DFT results

With PBEsol, we obtain for sodium lanthanum titanate (NaLaTi2O6) (space group #146) a ΔH_f of -3.11 eV per atom. With PBEsol0, we obtain for Rb2TlAsO4 (space group #44) a calculated E_g of 5.56 eV. Calculations on dolomite CaMgC2O6 (+1.5% axial strain in the [0001] direction) with r2SCAN yield a calculated E_g of 5.76 eV. With PBEsol, we obtain for zinc-blende aluminium arsenide ((110) in-plane biaxial strain of +1.5%, no out-of-plane cell relaxation) an E_strained − E_unstrained of 5.387 meV atom⁻¹ and a half-trace of the in-plane stress tensor (compression negative) of 2.464 GPa. Calculations on HgIn4Bi4Se (space group #160) with HSE06 yield a calculated E_g of 0.00 eV. Calculations on Cu2ZnSnSeTe3 (space group #8) ((001) in-plane biaxial strain of +3%, no out-of-plane cell relaxation) with PET-OMat-S (machine-learned potential) yield a softest optical mode frequency at q = 0 (negative if unstable) of 53.48 cm^-1. Calculations on 4H-stannic sulfide (space group #186) with LDA yield a V/N of 21.7 Å^3/atom. With HSE06+D3(BJ), we obtain for TiSnPtSe6 (space group P3m1) a V/N of 21.7 Å^3/atom. Calculations on ScPd2ZnGa2 (space group P-3m1) with r2SCAN yield a ρ of 7.992 g/cc, a mean nearest-neighbor separation of 2.624 Å, a lattice constant a of 4.329 Å, a c-axis lattice parameter of 5.922 Å and a ⟨d⟩ from the Zn site to its 14 NNs of 2.857 Å. Calculations on Mg2PbSiPAs3 (space group P1) with WC yield a hole eff. mass (directional harmonic avg.) of 0.185 m₀. Calculations on hafnium(IV) chloride (HfCl4) (space group #121) (fixed TiCl4 cell) with PBEsol0 yield a calculated E_g of 6.94 eV. With PBEsol, we obtain for CoNi3Fe2 (space group #10) a V/N of 10.7 Å^3/atom. Calculations on NiAl2 (space group #140) with MS1 yield a V/N of 13.7 Å^3/atom. Calculations on B19 TiPd ((100) in-plane biaxial strain of +2.4%, no out-of-plane cell relaxation) with PBEsol yield a softest optical mode frequency at q = 0 (negative if unstable) of 71.97 cm^-1. Calculations on ordered In0.5Al0.5Sb (space group #115) (biaxially strained by +0.8% in the (001) plane) with PET-MAD-S 1.6+D3(BJ) (machine-learned potential) yield a softest optical mode frequency at q = 0 (negative if unstable) of 41.43 cm^-1. Calculations on NiPt5Fe2 (space group I4/mmm) (-1.2% biaxial strain in the (001) plane) with EAM (force field) yield a V/N of 13.3 Å^3/atom.